First-principles data

orthorhombic BaNiF5 (P2_12_12_1, No. 19); r²SCAN+U; average on-site plus induced spin moment μs per Ni: 1 Bohr magnetons
hexagonal EuSi2 (P6/mmm, No. 191); r²SCAN+U; average on-site plus induced spin moment μs per Eu: 7.05 Bohr magnetons
orthorhombic MnCr2TeO8 (Cmmm, No. 65); r²SCAN+U; average on-site plus induced spin moment μs per Mn: 3 Bohr magnetons; average on-site plus induced spin moment μs per Cr: 3 Bohr magnetons
monoclinic Mn(IO3)2 (P2_1, No. 4); DFT (r2SCAN); average on-site plus induced spin moment μs per Mn: 5 Bohr magnetons
MnV(PO4)2(OH)2 (P-1); r²SCAN+U; average on-site plus induced spin moment μs per Mn: 3 Bohr magnetons; average on-site plus induced spin moment μs per V: 1 Bohr magnetons
FeNi2Ga3 (P4/mmm); DFT (r2SCAN) (remark: With all its spins parallel, the crystal lies 2.0 meV per spin above this order in r2SCAN, which is far less than in the model. So its spins don't follow the model, and none of these values can be relied on); average on-site plus induced spin moment μs per Fe: 2.49 Bohr magnetons
tetragonal MgNi2O4 (I4_1/a, No. 88); r²SCAN+U; average on-site plus induced spin moment μs per Ni: 1 Bohr magnetons
orthorhombic RbAgMnSe2 (Cmme, No. 67); DFT (r2SCAN); average on-site plus induced spin moment μs per Mn: 4.8 Bohr magnetons